Palladium incorporated on the aluminum sublattice (PdAl) in ScAl₇N₈ [Cm, monoclinic] (ordered compound, not a random alloy, Wyckoff site 2a, 4 × N at d_avg = 1.91 Å) was studied in DD-RSH-CAM, where its nearest-neighbour Pd–N distance, charge state +2 equals 1.92 Å, its magnitude of the Pd displacement from its lattice site for defect charge +2 equals 0.30 Å, its nearest-neighbour Pd–N distance, charge state +1 equals 2.03 Å, its magnitude of the Pd displacement from its lattice site for defect charge +1 equals 0.27 Å, its nearest-neighbour Pd–N distance, charge state 0 equals 2.07 Å and its magnitude of the Pd displacement from its lattice site for defect charge 0 equals 0.05 Å.